First-principles data

DFT-r2SCAN run on orthorhombic intermetallic BaPtSn₂ [Cmcm] finished: plasma frequency = 3.86 eV, Fermi-surface rms average of v_F = 6.45 ×10⁵ m/s, ρ·λ = 22.3 ×10⁻¹⁶ Ω m², lowest free-carrier plasma energy = 2.86 eV, ω_p,max = 4.40 eV, resistivity × MFP along the best axis = 16.7 ×10⁻¹⁶ Ω m²